Computed values

Task: estimate the PBE result for Ba2ZnSeO6 (Fm-3m).
Answer: lowest optical phonon frequency at Γ (imaginary shown as negative) 102.4 cm⁻¹

Q: What does PBEsol give for In2GaPAs2 (Immm) (at 2 GPa)?
A: The electronic DOS in a window of about ±0.2 eV centered on the Fermi energy is 0.517 states/eV per atom.

Q: What does HSE06@PBE give for anatase HfO$_2$?
A: The calculated VBM–CBM gap is 6.29 eV.
In the lab, HfO2 (amorphous) shows a band gap of 5.7 eV (electron energy loss spectroscopy).

Q: What does PBE give for ordered NiGe$_{0.5}$Si$_{0.5}$ (Pmm2)?
A: The electronic DOS in a window of about ±0.2 eV centered on the Fermi energy is 0.309 states/eV per atom and the average band velocity magnitude at E$_F$ is 5.878 10⁵ m/s.

Task: estimate the PBE result for PbSi$_2$Ge$_3$ (Cm) ((100) plane strained biaxially by +0.75%).
Answer: V/N 25.6 A^3/atom

Q: What does PET-MAD-S 1.6 (machine-learned potential) give for ordered GeTe$_{0.25}$Se$_{0.75}$ (R3m) (under uniaxial strain of +2.4% in the [0001] direction) (remark: doubtful: it relaxed to a cell whose proportions differ from the given one's by over 8%)?
A: The elastic strain energy is 0.494 meV per atom and the applied uniaxial stress (σ > 0 for tension) is 0.210 GPa.

Task: estimate the PBE+U result for NiMn$_2$Li$_3$O$_6$ (C2/m).
Answer: net magnetization 0.00 μB per atom

Q: What does r²SCAN give for ordered Si$_{0.5}$Ge$_{0.5}$ (P6$_3$/mmc) (remark: doubtful: it includes the strain energy of another functional's geometry)?
A: The energy relative to the I$\bar{4}$m2 phase is 23.62 meV per atom.